DFT results

Formula, Space group, System, Theory, Result
Ag2Ga2Te3Se, C2, -, HSEsol, calculated smallest direct gap 1.21 eV; calculated fundamental gap including spin–orbit effects 1.03 eV; ρ 6.01 g/cm^3; energy relative to competing phases 9 meV/atom
Zr5Al2C3, R-3m, temperature: 300, "PET-OMAD, anharmonic (SCPH), static frequency at 300 K, on a structure that the potential relaxed and DFT didn't", static-limit frequency of the softest q = 0 optical phonon at 300 K from SCPH with a machine-learned force field 57 cm-1